[RPBE on r2SCAN geometries] B substituted at the Pd position in non-crystalline Pd80Si20, site-averaged (remark: not checked against measurements; a learned potential made the glass; only 2 sites gave a value; sites were chosen for an easy hop of the host's atom): vacancy-mediated migration barrier into an adjacent Pd vacancy = 0.88 eV